Task: estimate the DFT-HSE06 result for As4Ba3In2 (C2/m, monoclinic).
Answer: calculated band gap 0.64 eV

Q: What does DFT-PBEsol give for Hg2Zn8S2Te3Se5 (C2)?
A: The formation energy is -0.50 eV/atom.